Q: What does rev-vdW-DF2 give for cyclo[C(CH3)CH2CH2CHCH] adsorbed on Ru(0001) (remark: this method missed its lab check)?
A: The formation energy with CH4(g) and H2(g) as reference states is 3.91 eV.

Q: What does rev-vdW-DF2 give for AlO(ads) on Mo(111) (remark: this method missed its lab check)?
A: The ΔE_f (vs. Al(s), H2O(g), H2(g)) is -2.73 eV.

Q: What does optB88-vdW//rev-vdW-DF2 give for CH3N(CH)CH2 adsorbed on Ir(111) (remark: the same calculation in rev-vdW-DF2 missed its lab check)?
A: The reaction energy to form it from the gases CH4, NH3 and H2 is 2.08 eV.

Task: estimate the DD-PBE0 result for F_O in low-density a-InGaZnO4 (5.53 g/cm³) (on the site of the oxygen atom that had bonds of 1.86, 1.96 and 2.11 Å to Ga, Zn and In, E_F at the bottom of the conduction band, with respect to ½F2 and ½O2) (remark: a learned potential made the glass; not checked against measurements; one site in one model).
Answer: ΔE_f (charge +1) -0.37 eV

Task: estimate the rev-vdW-DF2 result for adsorbed Ni(CO)2 on Ni–Si-terminated NiSi(010) (lattice constants ordered b < a < c) (remark: this method missed its lab check).
Answer: E_form using solid Ni and CH4, H2O and H2 gases as references 2.40 eV

Q: What does r2SCAN+rVV10//rev-vdW-DF2 give for CH3CCH2 adsorbed on Mo/Si-terminated tetragonal MoSi2(110) (remark: the same calculation in rev-vdW-DF2 missed its lab check)?
A: The formation energy with CH4(g) and H2(g) as reference states is 2.24 eV.

Task: estimate the r2SCAN+rVV10//rev-vdW-DF2 result for Al(acac)(CH3) adsorbed on Rh(211) (acac: acetylacetonate) (remark: the same calculation in rev-vdW-DF2 missed its lab check; the slab's lower magnetic state isn't used).
Answer: E_form using solid Al and CH4, H2O and H2 gases as references 1.23 eV

Q: What does r²SCAN give for a Ga vacancy near the interface of pseudomorphic Al0.5Ga0.5N on GaN(0001) (6.0 Å into the Al0.5Ga0.5N from interface 2, the N face, (000-1), of GaN against Al0.5Ga0.5N, at a site bonded to 4 N, Fermi level at the VBM of GaN, against α-Ga) (remark: one site in one model; the defect moves or rebonds away from this site; includes a wider rearrangement of the stack; not converged with the cell's size; not checked against measurements)?
A: The ΔE_f, charge state +4 is 8.92 eV.

Q: What does HISS give for amorphous indium gallium zinc oxide (In:Ga:Zn = 3:1:1 in atomic ratio) with interstitial fluorine (fluoride site in the -1 state, F bound to 3 In (2.20, 2.32, 2.52 Å), E_F at the CB edge, vs. ½F2) (remark: a learned potential made the glass; not checked against measurements; one site in one model)?
A: The ΔE_f (charge -1) is -3.44 eV.

Task: estimate the rev-vdW-DF2 result for Cu(cod) adsorbed on Al-terminated θ-CuAl2(001) (cod: 1,5-cyclooctadiene) (remark: this method missed its lab check).
Answer: ΔE_f (vs. Cu(s), CH4(g), H2(g)) 7.16 eV

Q: What does rev-vdW-DF2 give for Ni(CH2CHCH2) adsorbed on Ni(111) (remark: this method missed its lab check)?
A: The ΔE_f (vs. Ni(s), CH4(g), H2(g)) is 3.07 eV.

Q: What does optB88-vdW//rev-vdW-DF2 give for atomic H adsorbed on Al/Ni-terminated NiAl(110) precovered with 12.8 Al per nm² (0.94 nm² cell) (remark: the same calculation in rev-vdW-DF2 missed its lab check on clean surfaces)?
A: The H2(g)-referenced formation energy is -0.11 eV and the change in adsorbate binding energy from the clean surface (positive = weakened, negative = strengthened) is 0.14 eV.